Computed values

At the r2SCAN level, a LaIn3(110) slab (space group Pm-3m) (outermost layer a half layer of In, subsurface LaIn) shows a surface energy per unit area of 0.86 J/m^2.

At the r2SCAN level, an orthorhombic Ba2SiO4(101) slab (outermost layer 2 O, subsurface Ba) shows a surface energy per unit area of 0.84 J/m^2.

At the r2SCAN level, a γ-Ni31Si12(10-10) slab (outermost layer Ni, subsurface Ni2Si) shows a surface energy per unit area of 2.22 J/m^2.

At the r2SCAN level, a ZnGa2SiAs4(001) slab (space group I-42m) (outermost layer a half layer of Ga, subsurface 2 As) shows a surface energy per unit area of 0.97 J/m^2.